Calculated properties

clean copper (111) surface, SiH3(NSi2H6) adsorbed on a full inhibitor layer of butanethiol (bound by BuSH → C4H9S* + ½ H2; 6.1 per nm²), cell footprint 1.48 nm² by optB88-vdW//r²SCAN+rVV10 (remark: not checked against measurements) → energy change on adsorption of the intact molecule (negative if bound) -0.49 eV
bare W(110), reaction C4H10N* + H2O → BuNH2 + OH* at a full inhibitor layer of butylamine (bound by BuNH2 → C4H10N* + ½ H2; 6.1 per nm²), 1.48 nm² cell, gas at 10 Pa by transition-state theory on r²SCAN+rVV10 (remark: this method missed its lab check on layers' densities and losses) → Arrhenius activation energy of the surface reaction starting from the adsorbed state at 250 °C 0.56 eV, log10(ν / s⁻¹) of the reaction out of the adsorbed state at 250 °C 9.7, log10 k_fwd (k_fwd in s⁻¹, adsorbed reactant) at 250 °C 4.3, log10 of the reaction probability at 250 °C -8.4
(2×2)-O/Ru(0001) with 1/4 ML of O at hcp sites, reaction Hf(OtBu)4 → C16H35HfO4* + H* (by C-H scission, on the surface's metal atoms; Hf(OtBu)4 = tetrakis(tert-butoxo)hafnium), cell footprint 1.76 nm² by r²SCAN+rVV10 → net Bader charge of the reacting Ru atom at the TS 0.11 e, net Bader charge of the reacting C atom at the TS -0.19 e, net Bader charge of the reacting H atom at the TS -0.03 e
non-crystalline HfO2 with 6.7 surface OH groups per square nanometer, reaction O-H* + HfCpCl3 → O-Hf(C5H5)Cl2* + HCl (HfCpCl3 = trichloro(cyclopentadienyl)hafnium) at a full inhibitor layer of butanethiol (bound by BuSH + OH* → C4H9S* + H2O; 3.3 per nm²), 10 Pa gas pressure, 1.19 nm² cell by transition-state theory on ωB97M-V//r²SCAN+rVV10 (remark: not checked against measurements; from a constrained structure, not a true saddle; one patch of a glass that a learned potential made; with estimated vibrations) → log10 of the net rate per site in s⁻¹ at 150 °C, ignoring competing reactions -1.5, log10 of the net rate per site in s⁻¹ at 250 °C, ignoring competing reactions 1.0, log10 of the net rate per site in s⁻¹ at 350 °C, ignoring competing reactions 0.9